Calculations on the band of the bend of OH bonded to Ga and In (the 3rd highest in wavenumber of 4 such; one mode per cell) at the reacting site before the step O-SiH2(NEt2)* + H2O → O-SiH2(OH)* + HNEt2 (earlier: SiH2(NEt2)2 binds at O-H and loses NEt2 as HNEt2) on amorphous InGaZnO4 slab bearing 6.9 OH per square nanometer of surface (slab model with a cell area of 1.2 nm²) with DFT (PBEsol) (remark: not checked against measurements; one small patch, and a learned potential made the glass; rough, from few k-points) yield an IR intensity per cell summed over both in-plane directions of 140 km/mol. With DFT (PBEsol), we obtain for the band of the antisymmetric Zr-O stretch of OH bonded to two Zr (2 modes per cell) at the reacting site after the step O-H* + MoO2Cl2 → O-MoO2Cl* + HCl on (001) facet of monoclinic ZrO2 hydroxylated to 7.5 bridging OH sites per nm² (slab model with a cell area of 1.1 nm²) (remark: not checked against measurements; the product may have lower forms; less sure, as it couples to atoms that were held; rough, from few k-points) an IR intensity per cell summed over both in-plane directions of 100 km/mol. With rev-vdW-DF2, we obtain for the band of the antisymmetric Pt-C stretch of CH3 bonded to Pt (one mode per cell) at the reacting site after the step Pt(MeCp)Me3 → C9H15Pt* + H* (Pt(MeCp)Me3 dissociates at a C-H bond of the ring's methyl) on p(2×2)-O on Ir(111) at a quarter monolayer in fcc hollows (slab model with a cell area of 1.0 nm²) (remark: not checked against measurements; the product may have lower forms) an IR intensity per cell with the field normal to the surface of 0.1 km/mol. With DFT (PBEsol), we obtain for the band of the bend of OH bonded to Si (mixed with the Si-O stretch of OH bonded to Si; one mode per cell) at the reacting site after the step H2O(g) → OH* + H* (at the two atoms of one dimer (bare Si and bare Ge)) on clean Si(001)-(2×1) surface (slab model with a cell area of 2.4 nm²) (remark: not checked against measurements; the product may have lower forms) an IR intensity per cell with the field normal to the surface of 79 km/mol.